a-Si3N4 with 4.3 NH2/nm² and 4.3 NH/nm², reaction Co(CO)3(NO) → Co(CO)2(NO)* + CO, A = 1.16 nm² per cell by r²SCAN+rVV10 (remark: its edge-sharing tetrahedra may be unusually reactive; one patch of a glass that a learned potential made; the slab has a lower form) → interatomic distance across the newly formed Co–N bond in the relaxed product 2.08 Å